With GGA-PBE, we obtain for rutile TiO2 (remark: doubtful) an effective mass of electrons of 0.87 m_0. In experiments on TiO2 (anatase, I41/amd), the electron mass is 1 m_e (smallest effective mass, slightly oxygen-deficient).

Calculations on Li8GeO6 (space group P63cm) with GGA-PBE yield an effective mass of electrons of 0.62 m_0.

With WC, we obtain for Ga2AlSbAs2 (space group I-4m2) (remark: doubtful: the gap is so narrow that the bands may be inverted) an effective mass of electrons of 0.03 m_0.

With PBE+D3(BJ), we obtain for TiCl4 (space group P2/c) (remark: doubtful) an effective mass of electrons of 3.79 m_0.

Calculations on Ca2Mg2OF6 (space group Pmmn) (-1% (001) biaxial strain) with GGA-PBEsol yield an effective mass of electrons of 0.51 m_0.

With r²SCAN, we obtain for ordered In0.25Al0.5Ga0.25As0.75Sb0.25 (space group P1) an effective mass of electrons of 0.08 m_0.

Calculations on LaTaO4 (space group P2/c) (-1% uniaxial strain along [001]) with r2SCAN+rVV10 yield an effective mass of electrons of 1.54 m_0.

Calculations on SrYGaO4 (space group I4mm) with GGA-PBE yield an effective mass of electrons of 0.60 m_0.